- rhombohedral BiFe2O6Ru (R3, No. 146): DFT (PBEsol) (remark: not the ground state) density of states within about 0.2 eV of the Fermi level 0.825 states/eV per atom, spin polarisation near the Fermi level -33.30 %, largest spin moment on one atom 3.320 μB
- rhombohedral CsFLaN (R3m, No. 160): DFT (PBE) calculated smallest direct gap 1.521 eV
- cubic AgAlNiPt (F-43m, No. 216): DFT (PBEsol) (remark: without LO-TO splitting) top optical phonon 246 cm-1
- tetragonal Pb4SSeTe2 (P4/mmm, No. 123): DFT-LDA (remark: without LO-TO splitting) top optical phonon 112 cm-1
- MoPb2 (P6422), -2.25% uniaxial strain along [1-100]: DFT (PBEsol) energy relative to the unstrained cell 4.362 meV/atom, uniaxial stress, positive in tension -2.970 GPa
- hexagonal Gd2Ge3Zn6 (P-62m, No. 189): PBE+U largest spin moment on one atom 6.930 μB
- monoclinic Mo3W5 (P2, No. 3), at p = 12 GPa: DFT (r2SCAN) lattice constant a 2.705 Å, lattice constant b 8.861 Å, lattice constant c 5.184 Å, density 16.38 g/cm³, mean distance to the nearest neighbour 2.704 Å, shortest distance from Mo to its first shell of neighbours 2.703 Å
- monoclinic I4Zr (C2/c, No. 15), -2.25% (001) biaxial strain, out-of-plane dimension fixed: PBE+D3(BJ) energy relative to the unstrained cell 3.672 meV/atom, mean in-plane stress, positive in tension -0.718 GPa
- RuCoSi2 (P21), +2.4% shear strain between [010] and [100]: DFT (PBE) density of states within about 0.2 eV of the Fermi level 0.329 states/eV per atom, spin polarisation near the Fermi level -19.73 %, largest spin moment on one atom 0.831 μB
- anatase TiO2 (I41/amd), +3% biaxial strain in the (001) plane: DFT (PBE) energy relative to the unstrained cell 17.19 meV/atom, mean in-plane stress, positive in tension 7.930 GPa
- Al4N3Cl3, sheet, on the lattice of Ga4N3Cl3: HSE06@PBE calculated band gap 4.25 eV
- Fe3Mn5Pt8 (Amm2): PET-OMat-S (machine-learned potential) (remark: not the ground state) shear modulus (Hill average) 78.77 GPa, Young's modulus (Hill average) 204.5 GPa
- cubic FeMg2O6Ta (Fm-3m, No. 225): DFT-LDA density of states within about 0.2 eV of the Fermi level 0.327 states/eV per atom, spin polarisation near the Fermi level -96.91 %, largest spin moment on one atom 0.917 μB
- tetragonal Pb2STe (P-4m2, No. 115): DFT (PBE) volume 42.7 Å³/atom
- trigonal GePb4Sn (P3m1, No. 156): PET-MAD-S 1.6 (machine-learned potential) energy of formation 0.19 eV/atom
- orthorhombic AsB4NP2 (Amm2, No. 38), at p = 8 GPa: DFT (PBEsol) volume 10.2 Å³/atom
- In2GaSe3, sheet, -0.5% uniaxial strain along a shortest lattice vector: DFT (PBEsol) calculated band gap 1.65 eV
- tetragonal Hf2O9Pb3Sn (P4/mmm, No. 123): DFT (PBEsol) energy of formation -2.25 eV/atom
- YRu2Si2 (I4/mmm): DFT (PBE) lowest optical phonon at the zone centre (negative if imaginary) 135.9 cm⁻¹
- wurtzite CdSe (P63mc), +2% uniaxial strain along [0001], other dimensions held: PET-OMat-S (machine-learned potential) energy relative to the unstrained cell 2.707 meV/atom, uniaxial stress, positive in tension 1.424 GPa
- rhombohedral AsBInP (R3m, No. 160): DFT (r2SCAN) (remark: without LO-TO splitting) top optical phonon 718 cm-1
- trigonal CdCr2O6Si (P-3m1, No. 164): DFT (PBEsol) density 4.947 g/cm³, mean distance to the nearest neighbour 1.869 Å, lattice constant a 2.950 Å, lattice constant c 15.16 Å, mean distance from the Cr site to its 5 nearest neighbours 2.050 Å
- monoclinic IrNb2Si4Zr (Pm, No. 6): DFT (PBEsol) volume 15.3 Å³/atom
- Mg2Co3Ni3C2 (P-4m2): MACE-MPA-0 (machine-learned potential) energy of formation -0.10 eV/atom